[r2SCAN] orthorhombic Y2Au3Ga [Pmm2]: 450 nm reflectance = 42 %, 550 nm reflectance = 51 %, 633 nm reflectance = 57 %, 650 nm reflectance = 58 %
[r2SCAN] Ca3YRh8 [R3m]: 450 nm reflectance = 57 %, 550 nm reflectance = 67 %, 633 nm reflectance = 74 %, 650 nm reflectance = 74 %
[r2SCAN] hexagonal HfZrCS [P63mc]: 450 nm reflectance = 40 %, 550 nm reflectance = 46 %, 633 nm reflectance = 50 %, 650 nm reflectance = 53 %
[r2SCAN] ScHfSnC [P-3m1]: 450 nm reflectance = 47 %, 550 nm reflectance = 51 %, 633 nm reflectance = 52 %, 650 nm reflectance = 53 %